Computed values

According to r2SCAN+rVV10 + harmonic transition-state theory on rescaled r2SCAN geometries and vibrations, migration of the Br interstitial in TiSi₂ (titanium disilicide) (Cmcm, No. 63) (in its stable configuration Br displaces Si and occupies its site, along [001], where diffusion is fastest, HBr and H₂ partial pressures of 1 bar each, dilute limit assumed, compound formation neglected) (remark: not checked against measurements; the lowest interstitial has a host atom off its site, which may take a high barrier to reach; the small cell strains the saddle, raising its energy; one hop wasn't confirmed by a DFT saddle, so a barrier may be higher; a lower path may have been missed; reaching this path from the most stable site may cost more) has a log10 of the permeability in atoms/(m s) (100 °C) of -110.0, a log10 of the permeability in atoms/(m s) (400 °C) of -53.4 and a log10 of the permeability in atoms/(m s) (800 °C) of -27.0. According to r2SCAN+rVV10 + harmonic transition-state theory on rescaled r2SCAN geometries and vibrations, Cl migration by the interstitial mechanism in NbB2 (P6/mmm) (in the fastest direction, along [001], under 1 bar of Cl2, as if the solution stayed dilute and no compound formed) (remark: not checked against measurements; the real crystal is probably full of vacancies, unlike this ideal one; the small cell strains the interstitial, raising its energy; the small cell strains the saddle, raising its energy) has a log10 of the permeability in atoms/(m s) (100 °C) of -144.1, a log10 of the permeability in atoms/(m s) (400 °C) of -72.1 and a log10 of the permeability in atoms/(m s) (800 °C) of -38.6. According to PBEsol + harmonic transition-state theory on rescaled r2SCAN geometries and vibrations, migration of the Br interstitial in Ni₃Si (trinickel silicide) (Pm3̄m, No. 221) (Br_Si at rest (Si ejected), p(Br₂) = 1 bar, infinite dilution, compound formation suppressed) (remark: not checked against measurements; the small cell strains the interstitial, raising its energy; the small cell strains the saddle, raising its energy; one saddle of the network is mostly a move of host atoms, with an assumed prefactor; reaching this path from the most stable site may cost more) has a log10 of the permeability in atoms/(m s) (100 °C) of -90.4, a log10 of the permeability in atoms/(m s) (400 °C) of -42.3 and a log10 of the permeability in atoms/(m s) (800 °C) of -20.0. According to PBEsol + harmonic transition-state theory on rescaled r2SCAN geometries and vibrations, migration of the I interstitial in OsAl (Pm3̄m, No. 221) (resting configuration: I substitutes for Al and expels it, in 1 bar HI + 1 bar H₂, ideal dilute solution without compound formation) (remark: not checked against measurements; the lowest interstitial has a host atom off its site, which may take a high barrier to reach; the small cell strains the interstitial, raising its energy; the small cell strains the saddle, raising its energy; one saddle of the network is mostly a move of host atoms, with an assumed prefactor; reaching this path from the most stable site may cost more) has a log10 of the permeability in atoms/(m s) (100 °C) of -132.3, a log10 of the permeability in atoms/(m s) (400 °C) of -66.0 and a log10 of the permeability in atoms/(m s) (800 °C) of -35.2. According to r2SCAN+rVV10 + harmonic transition-state theory on rescaled r2SCAN geometries and vibrations, migration of the S interstitial in Ti₅Si₃ (pentatitanium trisilicide) (P6₃/mcm, No. 193) (along [001], the fastest diffusion direction, p(H₂S) = p(H₂) = 1 bar, assuming a dilute solution and no compound formation) (remark: not checked against measurements; a lower path may have been missed; beyond the dilute limit, so only a formal value) has a log10 of the permeability in atoms/(m s) (100 °C) of 15.5, a log10 of the permeability in atoms/(m s) (400 °C) of 17.0 and a log10 of the permeability in atoms/(m s) (800 °C) of 17.8. At the r2SCAN + harmonic transition-state theory level, migration of the S interstitial in TaC (tantalum carbide) (Fm3̄m, No. 225) (resting configuration: S substitutes for C and expels it, in 1 bar H₂S + 1 bar H₂, ideal dilute solution without compound formation) (remark: not checked against measurements; the small cell strains the interstitial, raising its energy; the small cell strains the saddle, raising its energy) shows a log10 of the permeability in atoms/(m s) (100 °C) of -118.5, a log10 of the permeability in atoms/(m s) (400 °C) of -56.9 and a log10 of the permeability in atoms/(m s) (800 °C) of -28.3. According to r2SCAN + harmonic transition-state theory, S migration by the interstitial mechanism in Ni2Al3 (P-3m1) (at rest S takes a site of Ni and pushes that atom out, in the fastest direction, within the (001) plane, under 1 bar of S2, as if the solution stayed dilute and no compound formed) (remark: not checked against measurements; the lowest interstitial has a host atom off its site, which may take a high barrier to reach; in the undisturbed crystal it would dissolve less, bind to vacancies more strongly and perhaps move faster; one saddle of the network is mostly a move of host atoms, with an assumed prefactor; reaching this path from the most stable site may cost more) has a log10 of the permeability in atoms/(m s) (100 °C) of -3.3, a log10 of the permeability in atoms/(m s) (400 °C) of 6.1 and a log10 of the permeability in atoms/(m s) (800 °C) of 10.4. According to r2SCAN+rVV10 + harmonic transition-state theory on rescaled r2SCAN geometries and vibrations, migration of the Cl interstitial in W₂C (ditungsten carbide) (P3̄1m, No. 162) (in the (001) plane, along the fastest direction, HCl and H₂ at 1 bar each, hypothetical dilute solid solution with no compound phases) (remark: not checked against measurements; reaching this path from the most stable site may cost more) has a log10 of the permeability in atoms/(m s) (100 °C) of -82.6, a log10 of the permeability in atoms/(m s) (400 °C) of -38.5 and a log10 of the permeability in atoms/(m s) (800 °C) of -17.9. At the r2SCAN + harmonic transition-state theory level, migration of the Cl interstitial in IrO₂ (iridium oxide) (P4₂/mnm, No. 136) (kick-out configuration with Cl in place of O at the energy minimum, transport along the fastest axis [001], 1 bar Cl₂ atmosphere, hypothetical dilute solution with no compound forming) (remark: not checked against measurements; one saddle of the network is mostly a move of host atoms, with an assumed prefactor; an unconverged hop may be higher; a lower path may have been missed; reaching this path from the most stable site may cost more) shows a log10 of the permeability in atoms/(m s) (100 °C) of -75.1, a log10 of the permeability in atoms/(m s) (400 °C) of -33.9 and a log10 of the permeability in atoms/(m s) (800 °C) of -14.8. According to RPBE + harmonic transition-state theory on rescaled r2SCAN geometries and vibrations, migration of the Cl interstitial in Ag (silver) (Fm3̄m, No. 225) (P_HCl = P_H₂ = 1 bar, hypothetical dilute solution with compound formation suppressed) (remark: not checked against measurements) has a log10 of the permeability in atoms/(m s) (100 °C) of -26.2, a log10 of the permeability in atoms/(m s) (400 °C) of -6.7 and a log10 of the permeability in atoms/(m s) (800 °C) of 2.4. At the r2SCAN + harmonic transition-state theory level, migration of the Br interstitial in Cu (copper) (Fm3̄m, No. 225) (Br kicks out Cu and occupies its site during migration, P_HBr = P_H₂ = 1 bar, extrapolated from infinite dilution, ignoring compound phases) (remark: not checked against measurements; the small cell strains the interstitial, raising its energy; the small cell strains the saddle, raising its energy; one saddle of the network is mostly a move of host atoms, with an assumed prefactor; one hop wasn't confirmed by a DFT saddle, so a barrier may be higher) shows a log10 of the permeability in atoms/(m s) (100 °C) of -68.8, a log10 of the permeability in atoms/(m s) (400 °C) of -30.3 and a log10 of the permeability in atoms/(m s) (800 °C) of -12.3. According to RPBE + harmonic transition-state theory on rescaled r2SCAN geometries and vibrations, migration of the Ar interstitial in W (tungsten) (Im3̄m, No. 229) (Ar partial pressure 1 bar, ideal dilute solution model, compounds not considered) (remark: not checked against measurements; the small cell strains the interstitial, raising its energy; the small cell strains the saddle, raising its energy) has a log10 of the permeability in atoms/(m s) (100 °C) of -195.2, a log10 of the permeability in atoms/(m s) (400 °C) of -101.5 and a log10 of the permeability in atoms/(m s) (800 °C) of -58.1. According to r2SCAN + harmonic transition-state theory, migration of the Ar interstitial in RuSi (ruthenium monosilicide) (Pm3̄m, No. 221) (Ar_Si at rest (Si ejected), p(Ar) = 1 bar, infinite dilution, compound formation suppressed) (remark: not checked against measurements; the small cell strains the interstitial, raising its energy; the small cell strains the saddle, raising its energy) has a log10 of the permeability in atoms/(m s) (100 °C) of -188.9, a log10 of the permeability in atoms/(m s) (400 °C) of -98.0 and a log10 of the permeability in atoms/(m s) (800 °C) of -55.7. At the PBEsol + harmonic transition-state theory on rescaled r2SCAN geometries and vibrations level, Cl migration by the interstitial mechanism in MoP (P-6m2) (on the way Cl takes a site of P and pushes that atom out, in the fastest direction, along [001], under 1 bar each of HCl and H2, as if the solution stayed dilute and no compound formed) (remark: not checked against measurements; the small cell strains the saddle, raising its energy; one saddle of the network is mostly a move of host atoms, with an assumed prefactor; reaching this path from the most stable site may cost more) shows a log10 of the permeability in atoms/(m s) (100 °C) of -114.1, a log10 of the permeability in atoms/(m s) (400 °C) of -55.4 and a log10 of the permeability in atoms/(m s) (800 °C) of -28.1. According to RPBE + harmonic transition-state theory on rescaled r2SCAN geometries and vibrations, Cl migration by the interstitial mechanism in NbAl3 (I4/mmm) (in the fastest direction, within the (001) plane, under 1 bar of Cl2, as if the solution stayed dilute and no compound formed) (remark: not checked against measurements) has a log10 of the permeability in atoms/(m s) (100 °C) of -61.6, a log10 of the permeability in atoms/(m s) (400 °C) of -26.2 and a log10 of the permeability in atoms/(m s) (800 °C) of -9.7. According to r2SCAN + harmonic transition-state theory, migration of the C interstitial in Ta (tantalum) (P4₂/mnm, No. 136) (along the fastest axis, almost isotropic, CH₄ and H₂ partial pressures of 1 bar each, dilute-solution approximation, compound formation neglected) (remark: this method missed its lab check on diffusivities; beyond the dilute limit, so only a formal value) has a log10 of the permeability in atoms/(m s) (100 °C) of 12.5, a log10 of the permeability in atoms/(m s) (400 °C) of 19.4 and a log10 of the permeability in atoms/(m s) (800 °C) of 22.7. At the r2SCAN+rVV10 + harmonic transition-state theory on rescaled r2SCAN geometries and vibrations level, migration of the N interstitial in Au (gold) (Fm3̄m, No. 225) (N₂ atmosphere at 1 bar, treated as a dilute solid solution with no compound precipitation) (remark: the same calculation in r2SCAN missed its lab check on diffusivities) shows a log10 of the permeability in atoms/(m s) (100 °C) of -41.7, a log10 of the permeability in atoms/(m s) (400 °C) of -14.9 and a log10 of the permeability in atoms/(m s) (800 °C) of -2.4. According to r2SCAN + harmonic transition-state theory, migration of the Cl interstitial in HfB₂ (hafnium diboride) (P6/mmm, No. 191) (direction of maximum diffusivity [001], in Cl₂ at 1 bar, extrapolated from infinite dilution, compound phases not considered) (remark: not checked against measurements) has a log10 of the permeability in atoms/(m s) (100 °C) of -164.1, a log10 of the permeability in atoms/(m s) (400 °C) of -83.0 and a log10 of the permeability in atoms/(m s) (800 °C) of -45.4. According to r2SCAN+rVV10 + harmonic transition-state theory on rescaled r2SCAN geometries and vibrations, H migration by the interstitial mechanism in NiSi2 (Fm-3m) (no tunneling, under 1 bar of H2, as if the solution stayed dilute and no compound formed) (remark: not checked against measurements; reaching this path from the most stable site may cost more) has a log10 of the permeability in atoms/(m s) (100 °C) of -6.5, a log10 of the permeability in atoms/(m s) (400 °C) of 4.9 and a log10 of the permeability in atoms/(m s) (800 °C) of 10.3. At the PBEsol + harmonic transition-state theory on rescaled r2SCAN geometries and vibrations level, migration of the P interstitial in TaN (tantalum nitride) (P6̄m2, No. 187) (ground state P_N with the N atom pushed out, fast direction lying in (001), p(PH₃) = p(H₂) = 1 bar, infinite dilution, compound formation suppressed) (remark: not checked against measurements; the small cell strains the interstitial, raising its energy; the small cell strains the saddle, raising its energy; a lower path may have been missed) shows a log10 of the permeability in atoms/(m s) (100 °C) of -118.5, a log10 of the permeability in atoms/(m s) (400 °C) of -55.4 and a log10 of the permeability in atoms/(m s) (800 °C) of -26.1. According to r2SCAN + harmonic transition-state theory, migration of the P interstitial in Mo₃Si (trimolybdenum silicide) (Pm3̄n, No. 223) (P2 atmosphere at 1 bar, treated as a dilute solid solution with no compound precipitation) (remark: not checked against measurements) has a log10 of the permeability in atoms/(m s) (100 °C) of -45.1, a log10 of the permeability in atoms/(m s) (400 °C) of -17.2 and a log10 of the permeability in atoms/(m s) (800 °C) of -4.3. According to RPBE + harmonic transition-state theory on rescaled r2SCAN geometries and vibrations, S migration by the interstitial mechanism in Ti (P63/mmc) (in the fastest direction, within the (001) plane, under 1 bar of S2, as if the solution stayed dilute and no compound formed) (remark: not checked against measurements; beyond the dilute limit, so only a formal value) has a log10 of the permeability in atoms/(m s) (100 °C) of 30.5, a log10 of the permeability in atoms/(m s) (400 °C) of 24.8 and a log10 of the permeability in atoms/(m s) (800 °C) of 22.2. At the r2SCAN+rVV10 + harmonic transition-state theory on rescaled r2SCAN geometries and vibrations level, migration of the F interstitial in RuO₂ (ruthenium dioxide) (P4₂/mnm, No. 136) (direction of maximum diffusivity [001], in F₂ at 1 bar, extrapolated from infinite dilution, compound phases not considered) (remark: not checked against measurements; run without spin, though r2SCAN would give the crystal moments; one saddle of the network is mostly a move of host atoms, with an assumed prefactor; an unconverged hop may be higher; a lower path may have been missed) shows a log10 of the permeability in atoms/(m s) (100 °C) of -5.6, a log10 of the permeability in atoms/(m s) (400 °C) of 4.8 and a log10 of the permeability in atoms/(m s) (800 °C) of 9.7.